{"compound": "2H-MoS₂", "space_group": "P6₃/mmc, hexagonal", "method": "r2SCAN+rVV10", "splitting of the top two valence bands [eV]": 0.57}
{"compound": "C₂₁H₁₃NOS₂", "space_group": "P1̄, triclinic", "method": "r2SCAN+rVV10", "splitting of the top two valence bands [eV]": 0.20}
{"compound": "Dy3NSe3", "space_group": "Pnma", "method": "DFT (r2SCAN)", "splitting of the top two valence bands [eV]": 0.00}
{"compound": "C₂₂H₃₆N₄O₁₂", "space_group": "P1̄, triclinic", "method": "r2SCAN+rVV10", "splitting of the top two valence bands [eV]": 0.05}
{"compound": "Na₂CdPO₄F", "space_group": "Pnma, orthorhombic", "method": "DFT (r2SCAN)", "splitting of the top two valence bands [eV]": 0.00}
{"compound": "Ta₃ZrLaO₁₁", "space_group": "C2, monoclinic", "method": "DFT (r2SCAN)", "splitting of the top two valence bands [eV]": 0.00}
{"compound": "PtBaSeO₆", "space_group": "P312, trigonal", "method": "DFT (r2SCAN)", "splitting of the top two valence bands [eV]": 0.13}
{"compound": "UOF₄", "space_group": "R3m, rhombohedral", "method": "DFT (r2SCAN)", "splitting of the top two valence bands [eV]": 0.00}
{"compound": "CaRbBrCl₂", "space_group": "P4/mmm, tetragonal", "method": "r2SCAN+rVV10", "splitting of the top two valence bands [eV]": 0.00}
{"compound": "DyPN₂", "space_group": "Pmmn, orthorhombic", "method": "DFT (r2SCAN)", "splitting of the top two valence bands [eV]": 0.53}
{"compound": "Sn₂Cs₂O₃", "space_group": "I2₁3, cubic", "method": "r2SCAN+rVV10", "splitting of the top two valence bands [eV]": 1.34}
{"compound": "Cr₂MoSi₆", "space_group": "C222, orthorhombic", "method": "DFT (r2SCAN)", "splitting of the top two valence bands [eV]": 0.69}
{"compound": "Au₂S", "space_group": "Pn3̄m, cubic", "method": "DFT (r2SCAN)", "splitting of the top two valence bands [eV]": 0.00}
{"compound": "Ca3PtP2", "space_group": "Pnma", "method": "DFT (r2SCAN)", "splitting of the top two valence bands [eV]": 0.00}
{"compound": "RhSbS", "space_group": "P213", "method": "DFT (r2SCAN)", "splitting of the top two valence bands [eV]": 0.12}
{"compound": "Mg₂Ca₂As₃", "space_group": "C2/m, monoclinic", "method": "DFT (r2SCAN)", "splitting of the top two valence bands [eV]": 0.42}
{"compound": "MgK₃Cs₃F₈", "space_group": "R3̄m, rhombohedral", "method": "DFT (r2SCAN)", "splitting of the top two valence bands [eV]": 0.00}
{"compound": "Mo₂BiCsO₈", "space_group": "P3̄, trigonal", "method": "DFT (r2SCAN)", "splitting of the top two valence bands [eV]": 0.54}
{"compound": "C₁₆H₂₆Cl₂N₂O₁₆", "space_group": "P1̄, triclinic", "method": "r2SCAN+rVV10", "splitting of the top two valence bands [eV]": 0.45}
{"compound": "TiLi₂Rb₂S₄", "space_group": "P4₂/mcm, tetragonal", "method": "r2SCAN+rVV10", "splitting of the top two valence bands [eV]": 0.27}
{"compound": "Fr2Se2", "space_group": "Immm", "method": "r2SCAN+rVV10", "splitting of the top two valence bands [eV]": 0.35}
{"compound": "Sc₂SrO₄", "space_group": "Cmcm, orthorhombic", "method": "DFT (r2SCAN)", "splitting of the top two valence bands [eV]": 0.00}
{"compound": "RhAuSe₂", "space_group": "R3̄m, rhombohedral", "method": "DFT (r2SCAN)", "splitting of the top two valence bands [eV]": 0.00}
{"compound": "RbOH", "space_group": "P2₁/m, monoclinic", "method": "DFT (r2SCAN)", "splitting of the top two valence bands [eV]": 0.06}